Computed values

Crystal  System  Functional  Remark  Result
otherwise H-covered Si(001)-2×1 with unrebonded SB steps  reaction SiH2Cl2(g) → SiHCl2* + H* (dissociative adsorption) at two neighbouring atoms of a step's edge (bare Si and bare Si), 4.73 nm² cell  transition-state theory on RPBE//r2SCAN+rVV10  r2SCAN+rVV10 missed its lab check on barriers; a spin crossing wasn't calculated  log10 of the rate of crossing the barrier in s⁻¹ (from the gas at 1 Torr, per free site, 400 °C) -3.3; log10 of the rate of crossing the barrier in s⁻¹ (from the gas at 1 Torr, per free site, 600 °C) -2.2; log10 of the rate of crossing the barrier in s⁻¹ (from the gas at 1 Torr, per free site, 800 °C) -1.4; log10 of the rate of crossing the barrier in s⁻¹ (from the gas at 1 Torr, per free site, 1000 °C) -0.9
(101)-oriented α-cristobalite SiO2 with 4.9 single surface silanol groups per square nanometer  etch step (*CH2)(*O)2SiF + HF(g) → (*CH2)(*O)SiF2 + *OH (HF breaking the Si-O back bond; CH2 in place of one of the site's O neighbours), 1.63 nm² supercell  transition-state theory on RPBE//r2SCAN+rVV10  r2SCAN+rVV10 missed its lab check on barriers  log10 of the rate of crossing the barrier in s⁻¹ (from the gas at 1 Torr, per free site, 250 °C) -9.8; log10 of the rate of crossing the barrier in s⁻¹ (from the gas at 1 Torr, per free site, 600 °C) -4.9; log10 of the rate constant of crossing the barrier in s⁻¹ (from the adsorbed state, 25 °C) -15.1; log10 of the rate constant of crossing the barrier in s⁻¹ (from the adsorbed state, 250 °C) -3.2; log10 of the rate constant of crossing the barrier in s⁻¹ (from the adsorbed state, 600 °C) 3.1
hydrogen-covered silicon (001) 2×1 surface  reaction Si2H6(g) + H* → Si2H5* + H2(g) (exchange with a surface group; the molecule's Si atom gives one of its own H atoms to the leaving group, and takes the surface's) at a surface Ge atom next to Ge, surface cell area 2.36 nm²  transition-state theory on r2SCAN+rVV10  not checked against measurements  log10 of the rate of crossing the barrier in s⁻¹ (from the gas at 1 Torr, per free site, 400 °C) -10.3; log10 of the rate of crossing the barrier in s⁻¹ (from the gas at 1 Torr, per free site, 600 °C) -7.0; log10 of the rate of crossing the barrier in s⁻¹ (from the gas at 1 Torr, per free site, 800 °C) -4.9; log10 of the rate of crossing the barrier in s⁻¹ (from the gas at 1 Torr, per free site, 1000 °C) -3.5; log10 of the rate constant of crossing the barrier in s⁻¹ (from the adsorbed state, 400 °C) -1.9; log10 of the rate constant of crossing the barrier in s⁻¹ (from the adsorbed state, 600 °C) 1.7